Calculated properties

Formula, Space group, Functional, Volume per atom [Å3/atom]
trigonal Cd4Zn2SeTe5, P3m1, DFT-HSE06, 32.1
tetragonal TiTaSi, I4/mmm, MS0, 15.5
SrZnSi3, I4mm, DFT-r2SCAN, 19.3
cubic SnFeRuZr, F-43m, r2SCAN+rVV10, 15.7